First-principles data

With AM05, we obtain for intermetallic AuCuAl2 (P-3m1, #164) a theoretical band gap of 0.00 eV.